Computed values

Within OFR2, double perovskite LiLa2NbO6 (uniaxial [001] strain of +1%) is found to have a calculated minimum direct band gap of 3.671 eV.